r²SCAN + a Boltzmann size-effect model predicts that tetragonal CaAg2Ge2 in I4/mmm (J ∥ [010] on (101), single crystal, Fuchs-Sondheimer-type diffuse surfaces with p = 0) (remark: not checked against measurements; its bulk resistivity comes from a calculation that missed its lab check) has a ρ_film (5 nm, 295 K) of 31.0 μΩ-cm, a ρ_film (10 nm, 295 K) of 22.4 μΩ-cm and a ρ_film (20 nm, 295 K) of 17.8 μΩ-cm.
RPBE + a Boltzmann size-effect model predicts that LiIrGa2 in Fm-3m (averaged over orientations, single crystal with fully diffuse surfaces) (remark: not checked against measurements; its bulk resistivity comes from a calculation that missed its lab check) has a ρ_film (5 nm, 295 K) of 28.1 μΩ-cm, a ρ_film (10 nm, 295 K) of 23.9 μΩ-cm, a ρ_film (20 nm, 295 K) of 21.9 μΩ-cm and a ρ_film (50 nm, 295 K) of 20.7 μΩ-cm.
r²SCAN + a Boltzmann size-effect model predicts that Ti3AlC2 in P63/mmc ((0001) top surface, current along [11-20], single crystal with fully diffuse surfaces) (remark: not checked against measurements; its bulk resistivity comes from a calculation that missed its lab check) has a ρ_film (5 nm, 295 K) of 17.5 μΩ-cm, a ρ_film (10 nm, 295 K) of 14.8 μΩ-cm and a ρ_film (20 nm, 295 K) of 13.4 μΩ-cm.
r²SCAN + a Boltzmann size-effect model predicts that cubic LiIrIn2 in Fm-3m (J ∥ [1-10] on (110), single crystal, Fuchs-Sondheimer-type diffuse surfaces with p = 0) (remark: not checked against measurements; its bulk resistivity comes from a calculation that missed its lab check) has a ρ_film (5 nm, 295 K) of 15.9 μΩ-cm, a ρ_film (10 nm, 295 K) of 12.6 μΩ-cm and a ρ_film (20 nm, 295 K) of 10.7 μΩ-cm.
r²SCAN + a Boltzmann size-effect model predicts that Heusler Cu2ZrAl in Fm-3m ((001) top surface, current in that plane and perpendicular to [110], single crystal with fully diffuse surfaces) (remark: not checked against measurements; its bulk resistivity comes from a calculation that missed its lab check) has a ρ_film (5 nm, 295 K) of 25.8 μΩ-cm, a ρ_film (10 nm, 295 K) of 21.5 μΩ-cm and a ρ_film (20 nm, 295 K) of 19.1 μΩ-cm.
r²SCAN + a Boltzmann size-effect model gives tetragonal YCo2B2 in I4/mmm (single-crystalline, (101) top surface, in-plane current with I ⟂ [010], specularity parameter p = 0 at all surfaces) (remark: not checked against measurements; its bulk resistivity comes from a calculation that missed its lab check) a ρ_film (5 nm, 295 K) of 20.8 μΩ-cm, a ρ_film (10 nm, 295 K) of 15.4 μΩ-cm and a ρ_film (20 nm, 295 K) of 12.6 μΩ-cm.
r²SCAN + a Boltzmann size-effect model gives W5Si3 in I4/mcm ((101) top surface, current along [11-1], single crystal with fully diffuse surfaces) (remark: not checked against measurements; its bulk resistivity comes from a calculation that missed its lab check) a ρ_film (5 nm, 295 K) of 60.5 μΩ-cm, a ρ_film (10 nm, 295 K) of 52.9 μΩ-cm and a ρ_film (20 nm, 295 K) of 49.2 μΩ-cm.
PBEsol + a Boltzmann size-effect model predicts that Li2PtIn in F-43m (averaged over orientations, single crystal with fully diffuse surfaces) (remark: not checked against measurements; its bulk resistivity comes from a calculation that missed its lab check) has a ρ_film (5 nm, 295 K) of 17.4 μΩ-cm, a ρ_film (10 nm, 295 K) of 13.1 μΩ-cm, a ρ_film (20 nm, 295 K) of 10.8 μΩ-cm and a ρ_film (50 nm, 295 K) of 9.47 μΩ-cm.
r²SCAN + a Boltzmann size-effect model predicts that SrCu2Si2 in I4/mmm ((111) top surface, current in that plane and perpendicular to [1-10], single crystal with fully diffuse surfaces) (remark: not checked against measurements; its bulk resistivity comes from a calculation that missed its lab check) has a ρ_film (5 nm, 295 K) of 16.8 μΩ-cm, a ρ_film (10 nm, 295 K) of 12.6 μΩ-cm and a ρ_film (20 nm, 295 K) of 10.2 μΩ-cm.
r²SCAN + a Boltzmann size-effect model predicts that Ni5Ga3 in Cmmm ((010) top surface, current along [001], single crystal with fully diffuse surfaces, with the a axis shorter than b) (remark: not checked against measurements; its bulk resistivity comes from a calculation that missed its lab check) has a ρ_film (5 nm, 295 K) of 21.0 μΩ-cm, a ρ_film (10 nm, 295 K) of 17.2 μΩ-cm and a ρ_film (20 nm, 295 K) of 15.1 μΩ-cm.
PBEsol + a Boltzmann size-effect model gives cubic TiRe in Pm-3m (grain-boundary-free, perfectly rough surfaces (p = 0), orientationally averaged) (remark: not checked against measurements; its bulk resistivity comes from a calculation that missed its lab check) a ρ_film (5 nm, 295 K) of 11.1 μΩ-cm, a ρ_film (10 nm, 295 K) of 8.35 μΩ-cm, a ρ_film (20 nm, 295 K) of 6.82 μΩ-cm and a ρ_film (50 nm, 295 K) of 5.88 μΩ-cm.
r²SCAN + a Boltzmann size-effect model gives orthorhombic Ca2MgPt2 in Immm (single-crystalline, (111) top surface, in-plane current with I ⟂ [1-10], specularity parameter p = 0 at all surfaces) (remark: not checked against measurements; its bulk resistivity comes from a calculation that missed its lab check) a ρ_film (5 nm, 295 K) of 31.7 μΩ-cm, a ρ_film (10 nm, 295 K) of 22.1 μΩ-cm and a ρ_film (20 nm, 295 K) of 16.9 μΩ-cm.
r²SCAN + a Boltzmann size-effect model predicts that CsCl-type LuPd in Pm-3m ((001) top surface, current along [100], single crystal with fully diffuse surfaces) (remark: not checked against measurements; its bulk resistivity comes from a calculation that missed its lab check) has a ρ_film (5 nm, 295 K) of 12.1 μΩ-cm, a ρ_film (10 nm, 295 K) of 10.1 μΩ-cm and a ρ_film (20 nm, 295 K) of 8.97 μΩ-cm.
r²SCAN + a Boltzmann size-effect model predicts that h-Al2Ti ((110)-oriented top face, current lying in the (110) plane and normal to [001], single-crystalline, specularity p = 0, a axis shorter than b) (remark: not checked against measurements; its bulk resistivity comes from a calculation that missed its lab check) has a ρ_film (5 nm, 295 K) of 41.0 μΩ-cm, a ρ_film (10 nm, 295 K) of 29.1 μΩ-cm and a ρ_film (20 nm, 295 K) of 22.6 μΩ-cm.
r²SCAN + spin-orbit coupling + a Boltzmann size-effect model predicts that cubic AgAuZn2 in Fm-3m (grain-boundary-free, perfectly rough surfaces (p = 0), orientationally averaged) (remark: not checked against measurements; its bulk resistivity comes from a calculation that missed its lab check) has a ρ_film (5 nm, 295 K) of 15.2 μΩ-cm, a ρ_film (10 nm, 295 K) of 11.3 μΩ-cm, a ρ_film (20 nm, 295 K) of 9.14 μΩ-cm and a ρ_film (50 nm, 295 K) of 7.86 μΩ-cm.
RPBE + a Boltzmann size-effect model gives cubic Ni2TaAl in Fm-3m (J ∥ [1-10] on (110), single crystal, Fuchs-Sondheimer-type diffuse surfaces with p = 0) (remark: not checked against measurements; its bulk resistivity comes from a calculation that missed its lab check; the lattice has imaginary phonons at 295 K in one or more functionals) a ρ_film (5 nm, 295 K) of 78.3 μΩ-cm, a ρ_film (10 nm, 295 K) of 69.6 μΩ-cm and a ρ_film (20 nm, 295 K) of 65.6 μΩ-cm.
RPBE + a Boltzmann size-effect model predicts that 3C-silver (grain-boundary-free, perfectly rough surfaces (p = 0), orientationally averaged) has a ρ_film (5 nm, 295 K) of 9.40 μΩ-cm, a ρ_film (10 nm, 295 K) of 6.10 μΩ-cm, a ρ_film (20 nm, 295 K) of 4.24 μΩ-cm and a ρ_film (50 nm, 295 K) of 2.99 μΩ-cm.
r²SCAN + a Boltzmann size-effect model gives D023 zirconium trialuminide in I4/mmm ((110)-oriented top face, current lying in the (110) plane and normal to [1-10], single-crystalline, specularity p = 0, D0_23 (Al3Zr-type)) (remark: not checked against measurements; its bulk resistivity comes from a calculation that missed its lab check) a ρ_film (5 nm, 295 K) of 54.6 μΩ-cm, a ρ_film (10 nm, 295 K) of 36.5 μΩ-cm and a ρ_film (20 nm, 295 K) of 26.2 μΩ-cm.
r²SCAN + a Boltzmann size-effect model predicts that YNi4Si in Cmmm ((101) top surface, current in that plane and perpendicular to [10-1], single crystal with fully diffuse surfaces, with the a axis shorter than b) (remark: not checked against measurements; its bulk resistivity comes from a calculation that missed its lab check) has a ρ_film (5 nm, 295 K) of 20.1 μΩ-cm, a ρ_film (10 nm, 295 K) of 15.9 μΩ-cm and a ρ_film (20 nm, 295 K) of 13.7 μΩ-cm.
r²SCAN + a Boltzmann size-effect model predicts that CsCl-type CuBe (J ∥ [10-1] on (111), single crystal, Fuchs-Sondheimer-type diffuse surfaces with p = 0) (remark: not checked against measurements; its bulk resistivity comes from a calculation that missed its lab check) has a ρ_film (5 nm, 295 K) of 10.9 μΩ-cm, a ρ_film (10 nm, 295 K) of 7.44 μΩ-cm and a ρ_film (20 nm, 295 K) of 5.57 μΩ-cm.
r²SCAN + a Boltzmann size-effect model predicts that LuRh3B2 in P6/mmm ((10-11) top surface, current in that plane and perpendicular to [-12-10], single crystal with fully diffuse surfaces) (remark: not checked against measurements; its bulk resistivity comes from a calculation that missed its lab check) has a ρ_film (5 nm, 295 K) of 102 μΩ-cm, a ρ_film (10 nm, 295 K) of 84.2 μΩ-cm and a ρ_film (20 nm, 295 K) of 74.8 μΩ-cm.
r²SCAN + a Boltzmann size-effect model gives hexagonal SrAu5 in P6/mmm (single-crystalline, (0001) top surface, in-plane current with I ⟂ [11-20], specularity parameter p = 0 at all surfaces) (remark: not checked against measurements; its bulk resistivity comes from a calculation that missed its lab check) a ρ_film (5 nm, 295 K) of 39.3 μΩ-cm, a ρ_film (10 nm, 295 K) of 31.9 μΩ-cm and a ρ_film (20 nm, 295 K) of 27.5 μΩ-cm.
r²SCAN + a Boltzmann size-effect model predicts that B27 titanium monosilicide (J ∥ [001] on (110), single crystal, Fuchs-Sondheimer-type diffuse surfaces with p = 0) (remark: not checked against measurements; its bulk resistivity comes from a calculation that missed its lab check) has a ρ_film (5 nm, 295 K) of 48.3 μΩ-cm, a ρ_film (10 nm, 295 K) of 34.9 μΩ-cm and a ρ_film (20 nm, 295 K) of 27.5 μΩ-cm.
r²SCAN + a Boltzmann size-effect model gives CsCl-type MgRh in Pm-3m ((111) top surface, current along [10-1], single crystal with fully diffuse surfaces) (remark: not checked against measurements; its bulk resistivity comes from a calculation that missed its lab check) a ρ_film (5 nm, 295 K) of 12.5 μΩ-cm, a ρ_film (10 nm, 295 K) of 8.53 μΩ-cm and a ρ_film (20 nm, 295 K) of 6.34 μΩ-cm.